[r2SCAN+D3(BJ)] trigonal ordered Hf₀.₂Ti₀.₈S₀.₈Se₁.₂ (P3m1): electronic density of states near the Fermi level (within about 0.4 eV) = 0.288 states/eV per atom
[MACE-MPA-0 (machine-learned potential)] trigonal ordered Hf₀.₅Zr₀.₅As₀.₅P₀.₅ (P3̄m1): bulk modulus B0 = 132 GPa
[r2SCAN] Co4AgSe8 (F-43m), (001) surface, 5.0 Å film: electronic density of states near the Fermi level (within about 0.2 eV) = 0.887 states/eV per atom
[MACE-MPA-0 (machine-learned potential)] CaLaCuTe3 (P21/m): lowest zone-centre optic mode frequency (negative when imaginary) = 26.11 cm^-1
[SevenNet-l3i5 (machine-learned potential)] triclinic Ca₃Au₈Sn₃ intermetallic (P1̄), neutral Ca-site vacancy (next to 12 Au and 4 Sn), 28-atom supercell, referenced to the pure elements: formation enthalpy = 2.54 eV
[HISS] tetragonal La₂ZnGa₃Al₄ intermetallic (P4̄m2): electronic density of states near the Fermi level (within about 0.4 eV) = 0.320 states/eV per atom
[TM] hexagonal gold antimonide Au₂Sb(0001) slab (P6₃/mmc), thickness t = 4.3 Å: workfunction = 4.61 eV
[PBEsol] monoclinic Pd₈SnPb₃ intermetallic (Pm): average volume per atom = 17.3 Å^3/atom
[HSE12] Co2HfSi2 (I4/mmm), Ir substituting for Hf, 1 in 5: electronic density of states near the Fermi level (within about 0.4 eV) = 0.276 states/eV per atom
[r2SCAN] trigonal Ir₂Pt intermetallic (P3̄m1), (0001) face, thickness t = 13.4 Å: electronic density of states near the Fermi level (within about 0.2 eV) = 1.381 states/eV per atom
[rMS-RPBEl] cubic yttrium rhodium antimonide YRhSb (F4̄3m), La incorporated on the Y sublattice, site fraction 1/8: electronic density of states near the Fermi level (within about 0.4 eV) = 0.903 states/eV per atom
[r2SCAN] Rh3Cu5 (R-3m), neutral Rh-on-Cu antisite (site 2 of 3), 32-atom cell, Cu-rich: formation enthalpy = -0.16 eV